PET-MAD-S 1.6 (machine-learned potential) gives In2Ga3Sb5 (R3m) (remark: without LO-TO splitting) a highest zone-center phonon of 214 cm⁻¹.

DFT (PBEsol) predicts that ordered Ti2Mg0.75Cd0.25 (C2/m) has a theoretical band gap of 0.00 eV.

r2SCAN meta-GGA gives CsMg4PAs2 (P4/mmm) (at 1.5 GPa) a static dielectric constant of 11.3.

DFT (PBEsol) gives zirconium indium silicide (Zr3In2Si) (P4/mmm) (using the Zr3In2Al cell parameters) a resistivity times mean free path, ρλ (along c) of 54.07 10⁻¹⁶ Ω m².

LDA+SOC gives YAgSSe (Cmm2) (+2.25% [010] uniaxial strain, lateral dimensions fixed) a theoretical band gap of 0.75 eV.

vdW-DF-C09 predicts that SrCa3O4 (Pm-3m) (+3% biaxial strain in the (001) plane) has a theoretical band gap of 3.06 eV.

AM05 gives SnPb5C2 (I-4) (remark: doubtful: it includes the strain energy of another functional's geometry) a formation energy of 0.99 eV per atom.

evGW@r2SCAN predicts that gamma-Sn3N4 has a theoretical smallest direct gap of 1.487 eV. Experiment gives it a band gap of 1.55 eV (γ, spinel).